When Na₄HCl₃ [Pm3̄m] is calculated with GGA-PBE (remark: doubtful: the cell and its end members may not have kept one structure), the energy of mixing from NaCl and NaH in the Fm-3m structure is 41.69 meV/atom.